Ni2BiTe (space group P-6m2) by r2SCAN+rVV10 -> formation energy -0.09 eV per atom